Calculations on a Br-for-Te substitution (next to 1 Cd and 3 Hg) in HgCd2STe2 (P3m1) (1/8 substitution) with PET-OMat-S (machine-learned potential) yield a substitution energy of -0.40 eV.